DFT results

optB86b-vdW run on R-stacked bilayer MoSe2 halfway between the AbA BcB and AbA CaC stackings, with -1% biaxial strain applied, stacking notation starts at the bottom, capitals mark anions (remark: not checked against measurements; sensitive to the choice of valence shells) finished: total energy minus that of the AbA BcB stacking sequence = 15.95 meV per unit cell, interlayer distance between facing atomic planes = 3.306 Å
HSE06-D3(BJ) on r2SCAN+rVV10 geometries run on a bilayer of MoSSe (Se-Mo-S from the bottom) on MoSe2 in AbA AbA stacking, sites lettered from the bottom, anions in capitals, strained to a common lattice (remark: not checked against measurements; sensitive to the layer spacing, which this method didn't relax) finished: total energy minus that of the AbA BcB stacking sequence = 128.35 meV per unit cell